First-principles data

hexagonal AlGa [No. 187]
functional: PBEsol
remark: without LO-TO splitting
maximum zone-center phonon frequency (no LO-TO splitting): 229 cm⁻¹

cubic AuRhCuZn [No. 216]
functional: PBEsol
remark: without LO-TO splitting
maximum zone-center phonon frequency (no LO-TO splitting): 210 cm⁻¹

Ga5BN6 [P3m1]
functional: PBEsol
low-frequency dielectric constant: 14

RuSbAs [Pmn21]
functional: r²SCAN
density: 8.607 g/cm3
nearest-neighbor distance averaged over all atoms: 2.524 angstrom
a-axis length: 3.117 angstrom
cell parameter along the b axis: 5.703 angstrom
unit-cell edge length c: 6.463 angstrom
average nearest-neighbor distance at the 6-coordinate Ru site: 2.567 angstrom
experiment: RuSbAs (loellingite, Pnnm): density = 8.45 g/cm³ (298 K)

hexagonal NaTaO2 [No. 194]
functional: LDA (VWN)
electron effective mass m*: 3.35 m₀

YAu [P63/mmc]
functional: r²SCAN
remark: without LO-TO splitting
maximum zone-center phonon frequency (no LO-TO splitting): 145 cm⁻¹

ScCo3C [Pm-3m]
functional: HSE06
remark: doubtful: it includes the strain energy of another functional's geometry
formation enthalpy: 0.0 eV/atom

rhombohedral Ag2PbGeCl6 [No. 146]
functional: HISS
computed minimum direct band gap: 4.861 eV
hole effective mass (harmonic mean over directions): 1.505 m₀
shear modulus (VRH average): 3.85 GPa
Young's modulus (Voigt–Reuss–Hill average): 10.50 GPa
elastic stiffness c11: 22.07 GPa
elastic stiffness c12: 15.08 GPa